First-principles data

trigonal AgAuCl6 (P312, trigonal), shear strain of +1.12% between the [0001] and [1-100] directions | GLLB-SC | calculated min. direct gap 0.605 eV